- monoclinic ZrO2 (P21/c), Ca on Zr's site next to Cl on O's site, charge 0, spin 1/2, on the O site with 3 Zr at a mean 2.09 Å, about C1 symmetry, nucleus: Zr with 7 O at 2.06 to 2.24 Å, 2.22 Å from the atom with the most spin: PBEsol on HSE06 geometries (remark: this charge is never the stable one) quadrupole coupling eQVzz/h of ⁹¹Zr -27.3 MHz, net spin on the atom (in its Voronoi cell) -0.007 electrons
- trigonal Te (P3121), interstitial K: DD-RSH-CAM distance from the K atom to its nearest neighbour, Te (charge +1) 3.11 Å
- TiSi₂ (Cmcm), platinum diffusion by exchange with a vacancy, on the Si site, paired with a V_Si, axes a < c < b, rich limits from the pure elements or spontaneous vacancy formation, competing phases ignored: RPBE on r2SCAN geometries (remark: the same calculation in r2SCAN missed its lab check; diffusion in real samples may be far faster) activation energy of diffusion with equilibrium vacancies (Ti-rich) 1.46 eV, activation energy of diffusion with equilibrium vacancies (Si-rich) 2.15 eV
- TaN (P-62m), diffusion of interstitial magnesium: RPBE on r2SCAN geometries (remark: not checked against measurements) migration barrier (along [001]) 0.62 eV, migration barrier (in all three dimensions) 0.66 eV